DFT results

PBEsol run on La₃Ge (I4/mmm, tetragonal) finished: elastic constant C13 = 26.51 GPa, elastic constant C33 = 71.98 GPa, elastic constant C44 = 23.59 GPa, Drude plasma energy (mean over directions) = 5.014 eV, Drude plasma energy (in the basal plane) = 5.145 eV, resistivity times mean free path, ρλ (mean over directions) = 9.865 10⁻¹⁶ Ω m²
PBEsol run on YInCu (I4mm) finished: elastic constant C13 = 59.24 GPa, elastic constant C33 = 127.0 GPa, elastic constant C44 = 45.88 GPa, Drude plasma energy (mean over directions) = 5.033 eV, Drude plasma energy (in the basal plane) = 5.337 eV, Drude plasma energy (along c) = 4.362 eV
SOGGA run on Li5PS (P4/mmm) finished: elastic constant C13 = 27.42 GPa, elastic constant C33 = 74.26 GPa, elastic constant C44 = 51.07 GPa, Poisson's ratio (Hill average) = 0.160, longitudinal speed of sound in a polycrystal = 7.595 km/s, transverse speed of sound in a polycrystal = 4.834 km/s
PBEsol run on V₂IrC (R3m, rhombohedral) finished: elastic constant C13 = 173.2 GPa, elastic constant C33 = 582.3 GPa, elastic constant C44 = 139.2 GPa, Drude plasma energy (mean over directions) = 4.189 eV, Drude plasma energy (in the basal plane) = 4.682 eV, Drude plasma energy (along c) = 2.966 eV
PBEsol run on BaCoNiP₂ (I-4m2, tetragonal) finished: elastic constant C13 = 67.59 GPa, elastic constant C33 = 124.2 GPa, elastic constant C44 = 51.66 GPa, largest spin moment on one atom = 0.310 μB, Poisson's ratio (Hill average) = 0.295, longitudinal speed of sound in a polycrystal = 4.843 km/s
PBEsol run on Ti2MoGa (P4/mmm) finished: elastic constant C13 = 104.7 GPa, elastic constant C33 = 229.5 GPa, elastic constant C44 = 54.08 GPa, Drude plasma energy (mean over directions) = 4.233 eV, Drude plasma energy (in the basal plane) = 4.560 eV, Drude plasma energy (along c) = 3.487 eV
HSE06 run on WAlN₂ (P3m1, trigonal) finished: elastic constant C13 = 162.3 GPa, elastic constant C33 = 623.7 GPa, elastic constant C44 = 81.17 GPa, Poisson's ratio (Hill average) = 0.315, longitudinal speed of sound in a polycrystal = 6.797 km/s, transverse speed of sound in a polycrystal = 3.531 km/s
PBEsol run on RhPt (P4/nmm, tetragonal) finished: elastic constant C13 = 226.0 GPa, elastic constant C33 = 413.4 GPa, elastic constant C44 = 133.8 GPa, Poisson's ratio (Hill average) = 0.317, longitudinal speed of sound in a polycrystal = 5.122 km/s, transverse speed of sound in a polycrystal = 2.651 km/s
r2SCAN run on BaSb₂B₂O₇ (R32, rhombohedral) finished: elastic constant C13 = 47.60 GPa, elastic constant C33 = 94.42 GPa, elastic constant C44 = 22.43 GPa, Poisson's ratio (Hill average) = 0.309, longitudinal speed of sound in a polycrystal = 5.035 km/s, transverse speed of sound in a polycrystal = 2.647 km/s
rVV10 run on YHBrI (R3m) finished: elastic constant C13 = 9.38 GPa, elastic constant C33 = 37.28 GPa, elastic constant C44 = 7.18 GPa, Poisson's ratio (Hill average) = 0.264
PBEsol run on LaY₂Cd (P4/mmm, tetragonal) finished: elastic constant C13 = 34.93 GPa, elastic constant C33 = 39.89 GPa, elastic constant C44 = 40.04 GPa, Drude plasma energy (mean over directions) = 3.504 eV, Drude plasma energy (in the basal plane) = 3.702 eV, Drude plasma energy (along c) = 3.071 eV
PBEsol run on Zn₅S₂Te₃ (I-4m2, tetragonal) finished: elastic constant C13 = 47.71 GPa, elastic constant C33 = 77.73 GPa, elastic constant C44 = 35.21 GPa, Poisson's ratio (Hill average) = 0.304, longitudinal speed of sound in a polycrystal = 4.231 km/s, transverse speed of sound in a polycrystal = 2.246 km/s
rVV10 run on In2Ga2S3Se (P3m1) finished: elastic constant C13 = 13.24 GPa, elastic constant C33 = 41.59 GPa, elastic constant C44 = 8.23 GPa, Poisson's ratio (Hill average) = 0.282
PBEsol run on HfPtPd2 (I4/mmm) finished: elastic constant C13 = 171.6 GPa, elastic constant C33 = 297.6 GPa, elastic constant C44 = 113.2 GPa, Drude plasma energy (mean over directions) = 4.200 eV, Drude plasma energy (in the basal plane) = 3.744 eV, Drude plasma energy (along c) = 4.987 eV
PBEsol run on Ca₂SbI (R-3m, rhombohedral) finished: elastic constant C13 = 17.25 GPa, elastic constant C33 = 39.74 GPa, elastic constant C44 = 16.38 GPa, Poisson's ratio (Hill average) = 0.256, longitudinal speed of sound in a polycrystal = 3.485 km/s, transverse speed of sound in a polycrystal = 1.997 km/s
GAM run on ScCuTe₂ (P-42₁m, tetragonal) finished: elastic constant C13 = 29.94 GPa, elastic constant C33 = 39.65 GPa, elastic constant C44 = 6.20 GPa, Poisson's ratio (Hill average) = 0.372, longitudinal speed of sound in a polycrystal = 2.977 km/s, transverse speed of sound in a polycrystal = 1.341 km/s